DFT results

rev-vdW-DF2 gives Co(0001) with adsorbed CHCHCCHCHC a d_min(C–Co), adsorbate C to surface Co of 1.81 angstrom and a maximum C–C bond distance in the adsorbate of 1.45 angstrom. rev-vdW-DF2 predicts that CCN adsorbed on Al/Co-terminated CoAl(110) has a d_min(C–Co), adsorbate C to surface Co of 1.84 angstrom, a d_min(C–Al), adsorbate C to surface Al of 2.38 angstrom, an intramolecular C–C bond length of the adsorbed species of 1.39 angstrom and a carbon–nitrogen bond length in the adsorbate of 1.18 angstrom. rev-vdW-DF2 predicts that CH3C(ads) on CoSi2(111) with Si termination has a d_min(C–Co), adsorbate C to surface Co of 1.79 angstrom, a d_min(C–Si), adsorbate C to surface Si of 1.85 angstrom, an intramolecular C–C bond length of the adsorbed species of 1.47 angstrom and a longest C-H bond length in the adsorbate of 1.11 angstrom. rev-vdW-DF2 gives SiH2OC(CH3)(CHC(CH3)(O)) adsorbed on Co/Si-terminated CoSi(100) a d_min(C–Co), adsorbate C to surface Co of 2.08 angstrom, a d_min(C–Si), adsorbate C to surface Si of 2.00 angstrom, a d_min(O–Si), adsorbate O to surface Si of 1.72 angstrom, a d_min(Si–Co), adsorbate Si to surface Co of 2.25 angstrom, a shortest Si(adsorbate)–Si(surface) bond length of 2.69 angstrom and a d_min(H–Co), adsorbate H to surface Co of 1.55 angstrom.